- La₂YScO₆ [Amm2], neutral Scᵢ, 30 atoms per supercell: PBE (remark: doubtful) net magnetic moment of the simulation cell (spin only) 1 μB
- GeSi3C4 [P3m1], As substituting for C (site 1 of 4), 1 in 16: PBEsol lattice constant a 3.169 angstrom, unit-cell parameter c 10.39 angstrom, average distance from the dopant site to its 4 nearest neighbors 2.242 angstrom, ΔV/V (per-atom volumes) 4.654 %
- Cd₂As₃P [C2]: PBEsol computed Eg 0.39 eV
- PbF2, (001) film, about 8 Å thick, with Sn for the outermost Pb: HSE06 CBM depth below vacuum 2.14 eV
- MoW₃S₈ [R3m], two-dimensional (2D) nanosheet, 1L: r2SCAN VBM depth below vacuum 5.99 eV
- FeTeS [Pmn21], (010) surface, 14.6 Å film: r2SCAN (remark: doubtful) surface energy per unit area 1.41 J/m^2
- vacancy-ordered double perovskite cesium hexachlorotungstate(IV) [Fm3̄m], (111)-oriented surface, thickness t = 12.2 Å: PBE computed Eg 0.00 eV
- Cd3ZnTe3Se [R3m]: PBE ρ_calc 5.455 g/cm³, mean nearest-neighbor separation 2.667 angstrom, lattice constant a 9.076 angstrom, unit-cell parameter c 11.07 angstrom, mean Te–neighbor distance (4 nearest neighbors) 2.811 angstrom, mean Se–neighbor distance (4 nearest neighbors) 2.678 angstrom